Simulation summary

## AgAu3La2Si4 in P-4m2
DFT (r2SCAN) results
density of states N(E) averaged over approximately E_F ± 0.4 eV: 0.307 states/eV per atom

## Bi3AuCa4 in P4/mmm, substitutional Hg impurity at the Au site (Hg_{Au}), on 1 of 4 sublattice sites
optB88-vdW results
density of states N(E) averaged over approximately E_F ± 0.4 eV: 0.368 states/eV per atom

## PtY2Si in Amm2
vdW-DF-cx results
density of states N(E) averaged over approximately E_F ± 0.4 eV: 0.659 states/eV per atom

## ThSiSe in I4/mmm, neutral Se vacancy, 30-atom cell
r2SCAN+D4 results
density of states N(E) averaged over approximately E_F ± 0.4 eV: 0.264 states/eV per atom

## Zn4NiRh3 in P4/mmm
optB86b-vdW results
density of states N(E) averaged over approximately E_F ± 0.4 eV: 0.635 states/eV per atom

## InPt3La2Si4 in C222, substitutional Ge impurity at the Si site (Ge_{Si}) (site 3 of 3), on 1 of 12 sublattice sites
SOGGA results
density of states N(E) averaged over approximately E_F ± 0.4 eV: 0.306 states/eV per atom

## U4N4I3Cl in I4mm
DFT (PBEsol) results
remark: doubtful
density of states N(E) averaged over approximately E_F ± 0.4 eV: 1.450 states/eV per atom
DOS spin polarization near E_F: 93.23 %

## Ni2Pd4Ge2Si in Amm2, substitutional Zn impurity at the Pd site (Zn_{Pd}) (site 1 of 3), on 1 of 16 sublattice sites
DFT (r2SCAN) results
density of states N(E) averaged over approximately E_F ± 0.4 eV: 0.215 states/eV per atom

## Cu6CaSi2 in P4/mmm, neutral Cu antisite on the Si site (Cu_{Si}), supercell size: 36 atoms
hybrid DFT (HSE06) results
density of states N(E) averaged over approximately E_F ± 0.4 eV: 0.274 states/eV per atom

## In7N3P3As in Cm, substitutional C impurity at the P site (C_{P}) (site 1 of 3), on 1 of 6 sublattice sites
DFT (PBEsol) results
remark: doubtful: it relaxed to a cell whose proportions differ from the given one's by over 8%
density of states N(E) averaged over approximately E_F ± 0.4 eV: 0.138 states/eV per atom

## VZr2Ge6 in C222
HSE12s results
density of states N(E) averaged over approximately E_F ± 0.4 eV: 0.311 states/eV per atom

## AgF3 in Im-3, neutral F monovacancy (V_{F}), supercell size: 32 atoms
DFT (r2SCAN) results
density of states N(E) averaged over approximately E_F ± 0.4 eV: 0.280 states/eV per atom

## Cr3Si-type NiV3
OFR2 results
density of states N(E) averaged over approximately E_F ± 0.4 eV: 1.329 states/eV per atom

## Hf2WCr3 in R-3m, Zr substituting for Hf, 25% Zr
DFT (PBEsol) results
density of states N(E) averaged over approximately E_F ± 0.4 eV: 0.683 states/eV per atom

## In3Pd2 in P-3m1, substitutional Y impurity at the Pd site (Y_{Pd}), 16.7% Y-doped
hybrid DFT (HSE06) results
density of states N(E) averaged over approximately E_F ± 0.4 eV: 0.320 states/eV per atom

## Al3Ir in P63/mmc, substitutional As impurity at the Ir site (As_{Ir}), 12.5% As-doped
MS-PBEl results
density of states N(E) averaged over approximately E_F ± 0.4 eV: 0.248 states/eV per atom